First-principles data

Nb4AlSiN2 in P-6m2 was studied in v2-sregTM, where its electronic density of states near the Fermi level (within about 0.2 eV) equals 0.394 states/eV per atom.
Within DFT (PBEsol), MgAgInSn in P3m1 is found to have an electronic density of states near the Fermi level (within about 0.2 eV) of 0.295 states/eV per atom, a Fermi velocity averaged over the Fermi surface of 9.435 10⁵ m/s, a Voigt–Reuss–Hill shear modulus of 18.01 GPa, a Hill Young's modulus EH of 48.38 GPa, an elastic modulus C11 of 66.81 GPa and an elastic modulus C12 of 47.53 GPa.
Within DFT (PBEsol), Ti2GaP in Cmcm is found to have an electronic density of states near the Fermi level (within about 0.2 eV) of 0.542 states/eV per atom, a Voigt–Reuss–Hill shear modulus of 61.88 GPa, a Hill Young's modulus EH of 160.7 GPa, a Poisson's ratio from the Hill-averaged bulk and shear moduli of 0.298, a polycrystalline P-wave velocity of 6.404 km s⁻¹ and a S-wave velocity of the polycrystalline material of 3.434 km s⁻¹.
La2ScAu in P4mm was studied in SCAN (remark: doubtful: it relaxed to a cell whose proportions differ from the given one's by over 8%), where its electronic density of states near the Fermi level (within about 0.2 eV) equals 1.250 states/eV per atom and its Fermi velocity averaged over the Fermi surface equals 2.864 10⁵ m/s.
Ba2SbZnN in P4/mmm was studied in DFT-LDA (remark: doubtful), where its electronic density of states near the Fermi level (within about 0.2 eV) equals 0.585 states/eV per atom.
Within HSE06 hybrid DFT, RhGeO4 in Cmmm (uniaxial [010] strain of +1%) is found to have an electronic density of states near the Fermi level (within about 0.2 eV) of 0.323 states/eV per atom, a strain energy of 1.661 meV per atom and a uniaxial normal stress (compression negative) of 5.453 GPa.
Within r2SCAN meta-GGA, ZrTaC2 in R-3m is found to have an electronic density of states near the Fermi level (within about 0.2 eV) of 0.271 states/eV per atom, a Fermi velocity averaged over the Fermi surface of 7.640 10⁵ m/s, an intraband plasma frequency ωp (isotropic average) of 6.223 eV, a basal-plane Drude plasma energy ħω_p of 6.080 eV, an intraband plasma energy for polarisation parallel to the c axis of 6.500 eV and a bulk resistivity × MFP, directional mean of 10.54 10⁻¹⁶ Ω m².
Within rev-vdW-DF2, Au3Cu5 in Cmmm is found to have an electronic density of states near the Fermi level (within about 0.2 eV) of 0.296 states/eV per atom.